DFT results

r2SCAN+rVV10 run on orthorhombic MgAl2Te4 (Pmm2, no. 25), (121) face finished: surface energy = 0.45 J/m²
r2SCAN+rVV10 run on γ-SeO2 (Pmc21) finished: net magnetic moment = 0.00 μB per atom
r2SCAN+U run on rhombohedral Sc3MoO6 (R-3, no. 148), (11-23) face finished: surface energy = 1.45 J/m²
DFT-r2SCAN run on cubic ScZrAl6 (Fm-3m, no. 225) finished: net magnetic moment = 0.00 μB per atom
DFT-HSE06 run on K4Pd2TeSe2S (Pmm2) finished: theoretical least direct gap = 2.15 eV
AMSET without the carriers' screening of phonons (r2SCAN's bands fitted to HSE06's, with spin-orbit coupling) run on triclinic Ag3Cu3P2S8 (P1, no. 1) finished: share of polar phonons in the pure crystal's scattering of holes at 600 K = 93 %, ratio of the best axis's peak power factor with holes at 600 K by AMSET to the worst axis's at that doping = 1.8, peak power factor with holes at 600 K by AMSET along the best axis = 8.3 μW/(cm K²), conductivity with 10¹⁹ holes per cm³ at 600 K by AMSET = 18 S/cm, mobility with 10¹⁹ holes per cm³ at 600 K by AMSET = 11 cm²/(V s)
Boltzmann equation in PET-MAD, on a structure that the potential relaxed and DFT didn't run on TlSe-type thallium indium selenide, temperature: 300 finished: mean width of the phonons, as a share of their frequency, at 300 K by the Boltzmann equation in a learned potential = 21.90 %
strained cells' stresses (r2SCAN+rVV10) run on Sn2Ge3Te5 (R3m), temperature: 600, bands: hse06, carriers: electrons, doping: 19 finished: longitudinal modulus, as AMSET was given it = 70 GPa
DFT-r2SCAN run on cubic ScNb3N3 (Pm-3m, no. 221) finished: bulk modulus = 272 GPa
PBE0 run on triclinic BaCa(O2)2 (P-1, no. 2) finished: theoretical least direct gap = 5.41 eV, density = 4.42 g/cm³, energy above competing phases = 68 meV/atom
r2SCAN+rVV10 run on orthorhombic PdAsSe (Pbcn, no. 60), temperature: 300 finished: lattice thermal conductivity in its best direction at 300 K by the Boltzmann equation in r2SCAN = 17.79 W/(m K), mean lattice thermal conductivity with one isotope of each element at 300 K by the Boltzmann equation in r2SCAN = 11.64 W/(m K), share of the heat-carrying phonons' scattering that is by four-phonon collisions at 300 K by the Boltzmann equation in r2SCAN = 9.6 %, free path beyond which half of the heat is carried at 300 K by the Boltzmann equation in r2SCAN = 97.6 nm, lattice thermal conductivity along a at 300 K by the Boltzmann equation in r2SCAN = 1.94 W/(m K), lattice thermal conductivity along b at 300 K by the Boltzmann equation in r2SCAN = 14.14 W/(m K)
DFT-r2SCAN run on tetragonal LaBiV2O8 (I-4, no. 82) finished: formation energy = -2.69 eV per atom
r2SCAN+U run on rhombohedral WMo3O6 (R3, no. 146) finished: formation energy = -1.83 eV per atom
DFT-r2SCAN run on monoclinic HfNb2S9 (P21/m, no. 11), wavelength: 633, thickness: 10 finished: yellowness b* = 0.0, chroma C* = 2, share of sunlight that a flat surface absorbs = 60 %, transmittance of daylight through a film 10 nm thick = 59 %, width of the hyperbolic range of photon energy = 1.28 eV, contrast of the reflectance between polarisations at 633 nm = 13 points
DFT-r2SCAN run on rhombohedral NaYSi2O (R-3m, no. 166) finished: theoretical band gap = 0.35 eV
DFT-r2SCAN run on half-Heusler ZrNiGe (F-43m, no. 216), (210) face, NM calculation (remark: may be polar) finished: surface energy = 2.36 J/m²